N on As's site with added H near the interface of Al2O3 on As-terminated In0.5Ga0.5As(001), 3.8 Å below the upper Al2O3/As-terminated In0.5Ga0.5As(001) interface (interface 1), in the In0.5Ga0.5As; HSE06 hybrid DFT (remark: one site in one model; one charge is only metastable; includes a wider rearrangement of the stack; this method missed its lab check); transition level above valence band of In0.5Ga0.5As (+1/-1): 0.66 eV; transition level above valence band of In0.5Ga0.5As (0/-1): 0.57 eV